DFT results

TaVB₄(112̄0) surface (space group P6/mmm), 9.1 Å film by r2SCAN → work function 4.94 eV
WCoPt(010) surface (space group Imm2), 9.2 Å film by LDA+SOC → work function 5.13 eV
Ta6CrRu (space group I4/mmm), (100) surface, 8.9 Å film by PBEsol → work function 4.67 eV
Li₂NbF₆(112̄0) surface (space group P3̄1m), 9.9 Å film by HSE06 → work function 4.75 eV
Hf₂Ta₃(001) surface (space group C2/m), 8.7 Å film by PBEsol → work function 3.49 eV
Fe3Ge (space group Fm-3m), (110) surface, 4.0 Å film by HSE06 → work function 4.35 eV
TaCoCuAl(110) surface (space group F4̄3m), 10.5 Å film by HSE06 → work function 4.60 eV
YIrZn(100) surface (space group Cmcm), 6.2 Å film by HSE06 → work function 3.52 eV
Zr4CuGa (space group P4/mcc), (101) surface, 4.1 Å film by EV93 → work function 3.15 eV
WCo₈(001) surface (space group I4/mmm), 5.2 Å film by PBEsol → work function 4.88 eV
WC-type ZrSe (space group P-6m2), (11-20) surface, 5.3 Å film by HSE06 → work function 3.62 eV
AgSnMnTe₃(100) surface (space group P2₁/m), 15.1 Å film by PBEsol → work function 4.46 eV